DFT results

Within optPBE-vdW, a Li_i^0 center in Bi2 Hf1 O6 Sr1 (R3, #146) (30 atoms/cell) is found to have a cell spin magnetic moment of 1 Bohr magnetons and a maximum atom-resolved spin moment of 0.379 Bohr magnetons.
The (010) face of C1 Cl2 Eu2 N2 (C2/m, #12) (10.3 Å slab) was studied in PBEsol, where its ionization potential (IP) equals 2.24 eV.
Within MACE-MPA-0 (machine-learned potential), Li2 Nb2 S1 Se3 (P3m1, #156) (remark: without LO-TO splitting) is found to have an ω_max(Γ) of 319 cm-1.
A P_Te center in Ru1 Te2 Zr6 (P31m, #157) (sublattice concentration 1/6) was studied in SOGGA (remark: doubtful: it includes the strain energy of another functional's geometry), where its substitution energy E_sub equals -0.87 eV.